[r2SCAN+rVV10] Zr2Sc5Pb2N6 (space group P63/mmc): volume = 14 Å³/atom
[r2SCAN] AlZr3O (space group Cmcm): magnetic moment = 0.0 μB/atom
[r2SCAN] ZrAl2MgN4 (space group P-3m1): volume = 11 Å³/atom
[r2SCAN] InNb3 (space group Pm-3n), (111) facet: surface energy = 2.0 J/m2
[r2SCAN] Al2HgS4 (space group I-4), (114) facet: surface energy = 0.6 J/m2
[the study of a defect (r2SCAN, against HSE06's band edges)] Ga2Cd3S6 (space group Fdd2), phosphorus-for-sulfur substitution (P_{S}): defect's formation energy in mid-gap, under the growth that favours it = 1.45 eV
[r2SCAN+rVV10] SnSi9 (space group I-4m2): shear modulus = 61 GPa, Young's modulus = 149 GPa
[DD-r2SCANH with spin-orbit coupling] Pb2ZnSeF4 (space group Imm2): excess of the least direct gap over the band gap by DD-r2SCANH = 0.00 eV